Simulation summary

At the r²SCAN level, Zn on Ga's site in alpha-Ga2O3 [R-3c] (charge -1) shows an on-site force constant of Zn along the softest direction of 7.5 eV/Å², an intermediate principal value of the onsite force-constant tensor Φii of the zinc atom of 13.4 eV/Å² and an on-site force constant of Zn along the stiffest direction of 13.4 eV/Å².